Computed values

Formula	Symmetry	Case	Method	Remark	Result
baddeleyite-type HfO₂	-	titanium–magnesium defect pair (Ti_Hf–Mg_Hf), total magnetic moment 0 μB for q = 0 and 1 μB for q = -1, metastable configuration at q = 0	HISS	may be a broken-symmetry spin state; one charge is never the lowest (negative U); from an extrapolated curve; such values missed their lab check	Franck–Condon shift d_FC in charge state 0, from the geometry of charge state -1 1.43 eV; S (q = 0, from the q = -1 geometry) 48
Si	-	chromium–zinc defect pair (Crᵢ–Zn_Si), total spin moment of 4 μB in the 0 charge state and 5 μB in the -1 charge state	DFT (r2SCAN)	such values missed their lab check	Franck–Condon shift d_FC in charge state 0, from the geometry of charge state -1 0.07 eV; S (q = 0, from the q = -1 geometry) 3.3; effective mode energy in charge state 0, one-dimensional 0/-1 configuration coordinate 20 meV; Franck–Condon shift d_FC in charge state -1, from the geometry of charge state 0 0.07 eV; S (q = -1, from the q = 0 geometry) 3.3; effective mode energy in charge state -1, one-dimensional 0/-1 configuration coordinate 21 meV
α-Al₂O₃	R3̄c, #167	carbon incorporated on the oxygen sublattice (C_O), total magnetic moment 0 μB for q = +6 and 1 μB for q = +5, metastable configuration at q = +6	hybrid DFT (HSE06)	it has rearranged away from the named sites; one charge is never the lowest (negative U); the same atoms are lower as another defect; an unsure charge correction; such values missed their lab check	Franck–Condon shift d_FC in charge state +6, from the geometry of charge state +5 2.38 eV; S (q = +6, from the q = +5 geometry) 34; effective mode energy in charge state +6, one-dimensional +6/+5 configuration coordinate 66 meV; Franck–Condon shift d_FC in charge state +5, from the geometry of charge state +6 2.49 eV; S (q = +5, from the q = +6 geometry) 32; effective mode energy in charge state +5, one-dimensional +6/+5 configuration coordinate 75 meV
4H-SiC	-	hydrogen–titanium defect pair (Hᵢ–Ti_Si), cubic-like Si lattice site (k), N↑ − N↓ = 1 at charge 0 and 0 at charge -1 (moments in μB), local-minimum but not lowest-energy structure at charge 0	DD-r2SCAN	one charge is never the lowest (negative U); such values missed their lab check	Franck–Condon shift d_FC in charge state 0, from the geometry of charge state -1 0.37 eV; S (q = 0, from the q = -1 geometry) 7.0; effective mode energy in charge state 0, one-dimensional 0/-1 configuration coordinate 46 meV; Franck–Condon shift d_FC in charge state -1, from the geometry of charge state 0 0.51 eV; S (q = -1, from the q = 0 geometry) 8.6; effective mode energy in charge state -1, one-dimensional 0/-1 configuration coordinate 54 meV
α-quartz SiO₂	-	zirconium–arsenic defect pair (Zr_Si–As_Si), total spin moment of 1 μB in the 0 charge state and 0 μB in the -1 charge state	HISS	one charge is never the lowest (negative U); such values missed their lab check	Franck–Condon shift d_FC in charge state 0, from the geometry of charge state -1 1.94 eV; S (q = 0, from the q = -1 geometry) 80; effective mode energy in charge state 0, one-dimensional 0/-1 configuration coordinate 21 meV; Franck–Condon shift d_FC in charge state -1, from the geometry of charge state 0 2.33 eV; S (q = -1, from the q = 0 geometry) 93; effective mode energy in charge state -1, one-dimensional 0/-1 configuration coordinate 22 meV